{"compound": "amorphous Al2O3 with 7.2 OH/nm²", "system": "reaction O-H* + Ta(NMe2)5 → O-Ta(NMe2)4* + HNMe2 (Ta(NMe2)5 = pentakis(dimethylamido)tantalum), A = 1.11 nm² per cell", "method": "optB88-vdW//r2SCAN+rVV10", "remark": "r2SCAN+rVV10 missed its lab check on barriers; crowded by its periodic images; includes a rearrangement of the surface; one patch of a glass that a learned potential made; other bonds change too; the slab has a lower form", "activation barrier (from the adsorbed state) [eV]": 0.38}
{"compound": "α-cristobalite SiO2(101) with 4.9 single silanols per nm²", "system": "etch step (*O)3HfF + HF(g) → (*O)2HfF2···*OH (HF adding across the Hf-O back bond; Hf in place of the reacting Si atom), 1.63 nm² cell", "method": "HSE06-D3(BJ)//r2SCAN+rVV10", "remark": "r2SCAN+rVV10 missed its lab check on barriers; a lower path may exist", "activation barrier (from the adsorbed state) [eV]": 0.37, "transition-state energy (relative to the separated reactants) [eV]": -0.38, "reverse barrier [eV]": 0.41}
{"compound": "clean (0001) facet of Co", "system": "reaction C2H3O2* → C2H3O* + O* at a full inhibitor layer of acetic acid (bound by AcOH → C2H3O2* + ½ H2; 6.8 per nm²), A = 1.47 nm² per cell", "method": "rev-vdW-DF2//r2SCAN+rVV10", "remark": "r2SCAN+rVV10 missed its lab check on layers' densities and losses; other bonds change too", "activation barrier [eV]": 1.05}
{"compound": "Ge(110) surface with each topmost Ge atom bonded to one H atom", "system": "etch step (*Ge)(*GeH)2GeH + HF(g) + H2O(g) → (*Ge)(*GeH)2GeF + H2(g) + H2O(g) (HF replacing H, with H2O as the proton's relay), simulation cell of 1.36 nm²", "method": "HSE06-D3(BJ)//r2SCAN+rVV10 with a CCSD(T) cluster correction", "remark": "r2SCAN+rVV10 missed its lab check on barriers", "activation barrier (from the adsorbed state) [eV]": 2.03, "transition-state energy (relative to the separated reactants) [eV]": 1.44, "reverse barrier (from the adsorbed products) [eV]": 2.03}
{"compound": "a-HfAl2O5", "system": "reaction Al-O + H2O → Al-OH + H-O of one molecule with one Al-O bond, for cleavage of one typical Al–O bond of length 1.75 Å, Al center bound to 4 O, departing O bound to 1 Al and 2 Hf, angles at O of 96° and 126° to the bond", "method": "r2SCAN+rVV10", "remark": "barely checked against measurements; a learned potential made the glass; other bonds change too; probably about 0.2 eV too low, to judge by coupled cluster on molecules; the search is unsure in glasses with a metal; the attacked bond doesn't fully break", "activation barrier (from the molecule's lowest state beside the bond) [eV]": 0.84}
{"compound": "clean Si(001)-2×1, with one Ge atom in the nearest like top site that isn't bonded to the site", "system": "reaction SiH3CH3(g) → SiH2CH3* + H* (dissociative adsorption) at the two atoms of one dimer (bare Si and bare Si), 2.36 nm² cell", "method": "rev-vdW-DF2//r2SCAN+rVV10", "remark": "r2SCAN+rVV10 missed its lab check on barriers", "activation barrier (from the adsorbed state) [eV]": 0.42, "transition-state energy (relative to the separated reactants) [eV]": -0.18, "reverse barrier [eV]": 1.92, "overall barrier (largest rise from any state to a later one) [eV]": 0.42}
{"compound": "bare anatase TiO2(101)", "system": "ligand transfer O* + SOCl2 → O-SOCl* + Cl*, which hands Cl to a top Ti atom (originally bonded to 5 O), 1.55 nm² cell", "method": "HSE06-D3(BJ)//r2SCAN+rVV10", "remark": "not checked against measurements", "activation barrier (from the adsorbed state) [eV]": 0.55, "transition-state energy (relative to the separated reactants) [eV]": -0.35, "reverse barrier [eV]": 1.12, "overall barrier (largest rise from any state to a later one) [eV]": 0.55}
{"compound": "clean Si(001)-2×1, with one Ga atom just under the site", "system": "reaction SiH4(g) → SiH3* + H* (dissociative adsorption) at the two atoms of one dimer (bare Si and bare Si), 2.36 nm² cell", "method": "r2SCAN+rVV10", "remark": "this method missed its lab check on barriers", "activation barrier (from the adsorbed state) [eV]": 0.27, "transition-state energy (relative to the separated reactants) [eV]": -0.13, "reverse barrier [eV]": 2.11}
{"compound": "fluorinated (10-10)-oriented wurtzite ZnO, fluorine areal density 11.9×10¹⁴ cm⁻²", "system": "ligand transfer F* + SiCl3(CH3) → Cl* + SiFCl2(CH3), which hands Cl to a top Zn atom (originally bonded to 4 F and 1 O), surface area of 1.34 nm² per cell", "method": "HSE06-D3(BJ)//r2SCAN+rVV10", "remark": "r2SCAN+rVV10 missed its lab check on barriers; the surface is metastable, as it has a lower form", "activation barrier (from the adsorbed state) [eV]": 0.61, "transition-state energy (relative to the separated reactants) [eV]": 0.00, "reverse barrier (from the adsorbed products) [eV]": 0.99, "overall barrier (largest rise from any state to a later one, desorption included) [eV]": 0.61}
{"compound": "Si(111) surface with each topmost Si atom bonded to one H atom", "system": "etch step (*Si)3SiH + I(g) → (*Si)3Si• + HI(g) (I• taking H), simulation cell of 1.15 nm²", "method": "HSE06-D3(BJ)//r2SCAN+rVV10 with a ωB97M-V cluster correction", "remark": "r2SCAN+rVV10 missed its lab check on barriers; semilocal DFT tends to lower or remove radicals' barriers; the saddle may be that of another motion", "activation barrier (from the adsorbed state) [eV]": 0.31, "overall barrier (largest rise from any state to a later one, desorption included) [eV]": 0.53}
{"compound": "clean (110) facet of Mo", "system": "reaction Ru(EtCp)(dmpd) → C14H19Ru* + H* (by C-H scission; Ru(EtCp)(dmpd) = (2,4-dimethylpentadienyl)(ethylcyclopentadienyl)ruthenium), A = 1.12 nm² per cell", "method": "RPBE//r2SCAN+rVV10", "remark": "r2SCAN+rVV10 missed its lab check on barriers; a lower path may exist; crowded by its periodic images; the adsorbed molecule has a nearly broken bond", "activation barrier (from the adsorbed state) [eV]": 0.26}
{"compound": "β-phase Si3N4(0001) with surface group densities of 6.0 nm⁻² (NH2) and 6.0 nm⁻² (NH)", "system": "reaction N-Hf(NEtMe)3* + NH3 + NH3 → N-Hf(NH2)(NEtMe)2* + HNEtMe + NH3 (co-reactant's ligand exchange; following N-H* + Hf(NEtMe)4 → N-Hf(NEtMe)3* + HNEtMe; the grafted Hf is bonded to one NH and one NH2 of the surface), A = 1.50 nm² per surface cell", "method": "HSE06-D3(BJ)//r2SCAN+rVV10", "remark": "r2SCAN+rVV10 missed its lab check on barriers", "activation barrier (from the adsorbed state) [eV]": 0.99, "transition-state energy (relative to the separated reactants) [eV]": 0.10, "reverse barrier (from the adsorbed products) [eV]": 0.56, "overall barrier (largest rise from any state to a later one, desorption included) [eV]": 1.12}
{"compound": "clean (111) facet of Cu", "system": "reaction HBpin → B(pin)* + H* (HBpin = pinacolborane), A = 0.88 nm² per cell", "method": "RPBE//r2SCAN+rVV10", "remark": "r2SCAN+rVV10 missed its lab check on barriers", "activation barrier (from the adsorbed state) [eV]": 0.64, "transition-state energy (relative to the separated reactants) [eV]": 1.26}
{"compound": "bare AlN(10-10)", "system": "reaction Sc (adatom) + Al (top layer) → Sc (top layer) + Al (adatom) (an adatom's exchange into the top layer), A = 1.23 nm² per surface cell", "method": "rev-vdW-DF2//r2SCAN+rVV10", "remark": "not checked against measurements", "activation barrier [eV]": 1.56, "reverse barrier [eV]": 1.90}
{"compound": "amorphous HfO2 with 6.7 OH/nm²", "system": "reaction O-[C3H9Si]* + Hf(OtBu)4 → O-Hf(OtBu)3* + [C3H9Si]OtBu (Hf(OtBu)4 = tetrakis(tert-butoxo)hafnium) at a full inhibitor layer of (dimethylamino)trimethylsilane (bound by SiMe3(NMe2) + H* → SiC3H9* + C2H7N; 2.5 per nm²), A = 1.19 nm² per cell", "method": "HSE06-D3(BJ)//r2SCAN+rVV10", "remark": "not checked against measurements; crowded by its periodic images; one patch of a glass that a learned potential made", "activation barrier (from the adsorbed state) [eV]": 2.27}
{"compound": "Ru(0001) with 1 ML of H in fcc hollow sites", "system": "reaction MoCl5 → MoCl4* + Cl*, A = 1.01 nm² per cell", "method": "RPBE//r2SCAN+rVV10", "remark": "r2SCAN+rVV10 missed its lab check on barriers; crowded by its periodic images; the adsorbed molecule is an ion", "activation barrier (from the adsorbed state) [eV]": 0.82}